Calculated properties

We ran the study of a defect (r2SCAN+rVV10, against HSE06's band edges) on H at an interstitial site (H_i) in Li2SiS3 [Cmc2_1] and found that its defect formation energy at mid-gap under the most favorable growth conditions is 1.63 eV.
We ran the study of a defect (r2SCAN+rVV10, against HSE06's band edges) on substitutional C on the N site (CN) in Sr4N2ICl [R-3m] and found that its defect formation energy at mid-gap under the most favorable growth conditions is 1.62 eV.
When substitutional In on the Sn site (InSn) in thallium tin bromide (TlSn2Br5) [I4/mcm] is calculated with the study of a defect (r2SCAN+rVV10, against HSE06's band edges), the defect formation energy at mid-gap under the most favorable growth conditions is 0.37 eV and the hν_max of the emission band is 0.49 eV.
We ran the study of a defect (r2SCAN+rVV10, against HSE06's band edges) on H at an interstitial site (H_i) in strontium tin sulfide (SrSn3S4) [Cm] and found that its defect formation energy at mid-gap under the most favorable growth conditions is 1.68 eV.